| Formula | System | Method | Remark | Total spin magnetic moment (q = -1) [μB] | Nearest-neighbour distance of the H atom (H–Al), q = -1 [Å] | IAO charge of the H atom, charge state -1 [e] |
|---|---|---|---|---|---|---|
| interstitial H in the near-interface region of the Al₂O₃/As-terminated GaAs(001) system | 3.5 Å into the amorphous Al2O3 from interface 2, the lower As-terminated (001) face of GaAs against Al2O3, bonded to 1 O at charge +1, bonded to 1 Al at charge -1 | HSE06 | one site in one model; its depth differs with its charge | 0.00 | 1.675 | -0.28 |